DFT results

[Sc(OH)2(H2O)4]⁺(aq) (geometry: octahedral, multiplicity: 1) was studied in ωB97M-V/SMD//B3LYP-D4 with no outer waters (remark: a structure keeps a stray imaginary mode), where its Wiberg bond order from Sc to hydroxide equals 0.81, its lowest Wiberg bond order from Sc to water equals 0.27 and its highest Wiberg bond order from Sc to water equals 0.32.